{"formula": "zinc blende cadmium(II) telluride", "case": "+2% biaxial strain in the (110) plane", "xc": "bond-order (force field)", "energy relative to the unstrained cell [meV/atom]": 5.464, "mean in-plane stress, positive in tension [GPa]": 1.272}
{"formula": "CdBe4S2Se3", "sg": "Imm2", "case": "-3% uniaxial strain along [010]", "xc": "PET-OMat-S (machine-learned potential)", "energy relative to the unstrained cell [meV/atom]": 6.194, "uniaxial stress, positive in tension [GPa]": -3.716}
{"formula": "PtTa", "sg": "Cmcm", "case": "-3% biaxial strain in the (010) plane", "xc": "BEEF-vdW", "remark": "doubtful", "energy relative to the unstrained cell [meV/atom]": 32.44}
{"formula": "CaZnOS (calcium zinc oxysulfide)", "sg": "P6_3mc", "case": "-0.75% uniaxial strain along [11-20]", "xc": "r²SCAN+D3(BJ)", "energy relative to the unstrained cell [meV/atom]": 0.324, "uniaxial stress, positive in tension [GPa]": -0.817}
{"formula": "anhydrite (anhydrous calcium sulfate)", "case": "+0.8% uniaxial strain along [100]", "xc": "LDA", "energy relative to the unstrained cell [meV/atom]": 0.370, "uniaxial stress, positive in tension [GPa]": 1.157}
{"formula": "Al4CO4 (aluminium tetraoxycarbide)", "sg": "Cmc2_1", "case": "+0.5% biaxial strain in the (001) plane", "xc": "PET-OMAD-S+D3(BJ) (machine-learned potential)", "energy relative to the unstrained cell [meV/atom]": 0.442, "mean in-plane stress, positive in tension [GPa]": 1.141}
{"formula": "CdSrBaAs2", "sg": "Cmc2_1", "case": "-1% biaxial strain in the (001) plane", "xc": "r²SCAN", "energy relative to the unstrained cell [meV/atom]": 1.719, "mean in-plane stress, positive in tension [GPa]": -0.908}
{"formula": "ordered YSc0.5In0.5N2", "sg": "P4mm", "case": "-1% biaxial strain in the (001) plane", "xc": "PET-MAD-S 1.6 (machine-learned potential)", "energy relative to the unstrained cell [meV/atom]": 2.852, "mean in-plane stress, positive in tension [GPa]": -3.475}
{"formula": "Au3RbSi", "sg": "R3m", "case": "+1.5% biaxial strain in the (11-20) plane, other dimensions held", "xc": "N12", "energy relative to the unstrained cell [meV/atom]": 4.084, "mean in-plane stress, positive in tension [GPa]": 1.911}
{"formula": "InAl7N5AsP2", "sg": "Pm", "case": "-2% uniaxial strain along [010]", "xc": "GGA-PBEsol", "energy relative to the unstrained cell [meV/atom]": 2.289, "uniaxial stress, positive in tension [GPa]": -2.051}
{"formula": "ordered BaPdSi0.5Ge2.5", "sg": "Amm2", "case": "+2.4% shear strain between [010] and [100]", "xc": "SevenNet-0 (machine-learned potential)", "energy relative to the unstrained cell [meV/atom]": 0.480, "shear stress [GPa]": 0.282}
{"formula": "VNbO5", "sg": "Pmn2_1", "case": "+2.4% biaxial strain in the (001) plane", "xc": "PET-MAD-S 1.6 (machine-learned potential)", "energy relative to the unstrained cell [meV/atom]": 6.252, "mean in-plane stress, positive in tension [GPa]": 3.050}
{"formula": "A15 Ta3Au", "sg": "Pm-3n", "case": "-1% biaxial strain in the (001) plane", "xc": "EAM (force field)", "energy relative to the unstrained cell [meV/atom]": 3.703, "mean in-plane stress, positive in tension [GPa]": -3.161}
{"formula": "Cd4HgSSe4", "sg": "R3m", "case": "+0.8% biaxial strain in the (0001) plane", "xc": "r²SCAN", "energy relative to the unstrained cell [meV/atom]": 0.967, "mean in-plane stress, positive in tension [GPa]": 0.684}
{"formula": "rutile GeO2", "sg": "P42/mnm", "case": "-1% uniaxial strain along [110]", "xc": "r²SCAN", "energy relative to the unstrained cell [meV/atom]": 1.366, "uniaxial stress, positive in tension [GPa]": -4.760}
{"formula": "Ga2Al2As3Sb", "sg": "Cmm2", "case": "+2% uniaxial strain along [010]", "xc": "GFN1-xTB (tight binding)", "energy relative to the unstrained cell [meV/atom]": 1.962, "uniaxial stress, positive in tension [GPa]": 1.310}
{"formula": "Fe2Pb2OS2F2", "sg": "I4/mmm", "case": "-1% biaxial strain in the (001) plane", "xc": "PET-OMat-S (machine-learned potential)", "energy relative to the unstrained cell [meV/atom]": 1.885, "mean in-plane stress, positive in tension [GPa]": -1.771}
{"formula": "BaNiF6 (barium hexafluoronickelate(IV))", "sg": "R-3m", "case": "+2% uniaxial strain along [1-100], other dimensions held", "xc": "WC", "energy relative to the unstrained cell [meV/atom]": 0.455, "uniaxial stress, positive in tension [GPa]": 1.321}
{"formula": "CdI2-type silicon(IV) sulfide", "case": "-1% uniaxial strain along [11-20]", "xc": "rVV10", "energy relative to the unstrained cell [meV/atom]": 1.050, "uniaxial stress, positive in tension [GPa]": -1.827}
{"formula": "BiCd2Ag3O6", "sg": "C2/m", "case": "-1% biaxial strain in the (010) plane", "xc": "HSE12", "energy relative to the unstrained cell [meV/atom]": 2.216, "mean in-plane stress, positive in tension [GPa]": -2.291}
{"formula": "MgCdS2", "sg": "P-4m2", "case": "-1.2% biaxial strain in the (001) plane", "xc": "GGA-PBEsol", "energy relative to the unstrained cell [meV/atom]": 1.089, "mean in-plane stress, positive in tension [GPa]": -0.601}
{"formula": "MgHg3ZnTe5", "sg": "R3m", "case": "+1.2% uniaxial strain along [11-20]", "xc": "r²SCAN", "energy relative to the unstrained cell [meV/atom]": 0.614, "uniaxial stress, positive in tension [GPa]": 0.484}
{"formula": "zinc blende indium monoantimonide", "case": "+4.5% biaxial strain in the (111) plane", "xc": "LDA", "energy relative to the unstrained cell [meV/atom]": 35.98, "mean in-plane stress, positive in tension [GPa]": 3.491}
{"formula": "Cu2GeS3", "sg": "Imm2", "case": "+1.2% uniaxial strain along [001]", "xc": "HSE", "energy relative to the unstrained cell [meV/atom]": 0.491, "uniaxial stress, positive in tension [GPa]": 0.708}
{"formula": "rhombohedral germanium(II) telluride", "case": "-0.5% biaxial strain in the (0001) plane", "xc": "mBEEF", "energy relative to the unstrained cell [meV/atom]": 0.050, "mean in-plane stress, positive in tension [GPa]": -0.433}
{"formula": "ordered MoS0.5Te1.5", "sg": "P-3m1", "case": "-3% biaxial strain in the (0001) plane, other dimensions held", "xc": "LDA", "energy relative to the unstrained cell [meV/atom]": 27.25, "mean in-plane stress, positive in tension [GPa]": -6.963}
{"formula": "SnLa2SrO6", "sg": "R-3", "case": "-4.5% uniaxial strain along [11-20]", "xc": "r²SCAN+SOC", "energy relative to the unstrained cell [meV/atom]": 14.31, "uniaxial stress, positive in tension [GPa]": -6.162}
{"formula": "hexagonal-diamond germanium", "sg": "P6_3/mmc", "case": "+3% shear strain between [0001] and [11-20]", "xc": "Tersoff (force field)", "energy relative to the unstrained cell [meV/atom]": 3.394, "shear stress [GPa]": 1.596}
{"formula": "CoSrO6Br", "sg": "P312", "case": "-1% uniaxial strain along [0001]", "xc": "r²SCAN", "energy relative to the unstrained cell [meV/atom]": 0.524, "uniaxial stress, positive in tension [GPa]": -1.353}
{"formula": "Be2Mg2Se3Te", "sg": "R3m", "case": "-2% uniaxial strain along [1-100]", "xc": "r²SCAN", "energy relative to the unstrained cell [meV/atom]": 1.960, "uniaxial stress, positive in tension [GPa]": -1.368}
{"formula": "layered perovskite distrontium titanate", "case": "+3% shear strain between [100] and [001]", "xc": "mBEEF", "energy relative to the unstrained cell [meV/atom]": 2.836, "shear stress [GPa]": 2.213}
{"formula": "rhombohedral lanthanum aluminium oxide", "case": "+2.25% shear strain between [1-100] and [11-20]", "xc": "r²SCAN+SOC", "energy relative to the unstrained cell [meV/atom]": 1.852, "shear stress [GPa]": 2.708}